compound & symmetry & case & functional & remark & result \\
\hline
TiTaWRu & P4mm & hafnium on the titanium site, 1 in every 8 substituted & r2SCAN+rVV10 & - & average DOS within approximately ±0.4 eV of the Fermi level 0.536 states/eV per atom \\
TaNbAl2 & P4/mmm & neutral Nb vacancy, 32-atom cell & DFT (r2SCAN) & - & average DOS within approximately ±0.4 eV of the Fermi level 0.463 states/eV per atom \\
La5CSe4 & I4 & neutral H interstitial, 40-atom cell & hybrid DFT (HSE06) & - & average DOS within approximately ±0.4 eV of the Fermi level 0.381 states/eV per atom \\
V$_{3}$N$_{2}$ & R$\bar{3}$c & neutral nitrogen interstitial, 40-atom simulation cell & DFT (r2SCAN) & - & average DOS within approximately ±0.4 eV of the Fermi level 0.671 states/eV per atom \\
Sr2MgPt4Ga3 & P-4m2 & - & r2SCAN+SOC & - & average DOS within approximately ±0.4 eV of the Fermi level 0.420 states/eV per atom \\
Mg$_{2}$Au$_{2}$Ag & P4/mbm & indium on the silver site, 1 in every 8 substituted & v2-sregTM & - & average DOS within approximately ±0.4 eV of the Fermi level 0.299 states/eV per atom \\
URuAl & P$\bar{6}$2m & neutral missing ruthenium atom (next to 6 Al and 3 U), 27-atom simulation cell & DFT-PBEsol & - & average DOS within approximately ±0.4 eV of the Fermi level 1.886 states/eV per atom; spin polarisation near the Fermi level 44.93 %; total magnetization of the cell 12.5 Bohr magnetons; largest local magnetic moment (spin contribution) 1.294 Bohr magnetons \\
Co4Ag5Cu3 & P3m1 & Au substituting for Ag (site 5 of 5), 20% Au & DFT-PBEsol & - & average DOS within approximately ±0.4 eV of the Fermi level 0.716 states/eV per atom; spin polarisation near the Fermi level -55.41 %; total magnetization of the cell 6.737 Bohr magnetons; largest local magnetic moment (spin contribution) 1.787 Bohr magnetons \\
D019 Ti$_{3}$In & P6$_{3}$/mmc & bismuth on the titanium site, 1 in every 18 substituted & HISS & doubtful: the average over energy may be far from the value at the Fermi level itself, and can even change the other way & average DOS within approximately ±0.4 eV of the Fermi level 0.641 states/eV per atom \\
Mg$_{4}$Ir$_{2}$GeSi & P$\bar{6}$m2 & - & optPBE-vdW & - & average DOS within approximately ±0.4 eV of the Fermi level 0.300 states/eV per atom \\
RhCo$_{2}$Ni$_{3}$Al$_{6}$ & Amm2 & - & DFT (r2SCAN) & - & average DOS within approximately ±0.4 eV of the Fermi level 0.478 states/eV per atom \\
Au5Cu4Al & P4/mmm & Pd substituting for Au (next to 2 Au and 8 Cu), 1 in 20 & DFT (r2SCAN) & - & average DOS within approximately ±0.4 eV of the Fermi level 0.281 states/eV per atom \\